{"compound": "Al2PSb", "space_group": "Pmc21", "method": "rev-vdW-DF2", "theoretical energy band gap [eV]": 0.84}
{"compound": "cubic perovskite NiSrO3", "method": "TM", "theoretical energy band gap [eV]": 0.00}
{"compound": "TiW3", "space_group": "Pm-3n", "method": "r²SCAN", "theoretical energy band gap [eV]": 0.00}
{"compound": "CaK2IBr3", "space_group": "Cm", "method": "DD-RSH-CAM", "theoretical energy band gap [eV]": 6.15}